Q: What does r²SCAN+rVV10 give for the band of the O-H stretch of hydrogen-bonded OH bonded to Si (the lower in wavenumber of 2 such; one mode per cell) at the reacting site before the step Zr-O-H* + HfCl4 → Zr-O-HfCl3* + HCl (earlier: ZrCl4 binds at O-H and loses Cl as HCl, then H2O replaces the grafted group's Cl with OH, releasing HCl (three times)) on hydroxylated (101) face of α-cristobalite SiO₂ with 4.9 OH nm⁻² present as single silanols (supercell cross-section 1.6 nm²) (remark: such values missed their lab check in r2SCAN+rVV10; rough for a hydrogen-bonded group)?
A: The Morse-corrected vibrational frequency is 3067 1/cm.